Calculated properties

Q: What does vdW-DF-C09 give for InGaZnO4 [R3m] (-2% biaxial strain in the (0001) plane)?
A: The energy relative to the unstrained cell is 8.071 meV/atom and the mean in-plane stress, positive in tension is -5.728 GPa.

Task: estimate the MACE-MPA-0 (machine-learned potential) result for Li5AgCu4 [Cmmm] (-2.25% uniaxial strain along [100]).
Answer: energy relative to the unstrained cell 0.817 meV/atom and uniaxial stress, positive in tension -0.788 GPa

Task: estimate the r²SCAN-L result for InGaN2 [P3m1] (-1% uniaxial strain along [0001]).
Answer: energy relative to the unstrained cell 1.231 meV/atom and uniaxial stress, positive in tension -2.570 GPa

Task: estimate the TM result for ordered Ga0.25Al0.75N [#166] (-3% biaxial strain in the (0001) plane).
Answer: energy relative to the unstrained cell 35.93 meV/atom and mean in-plane stress, positive in tension -23.59 GPa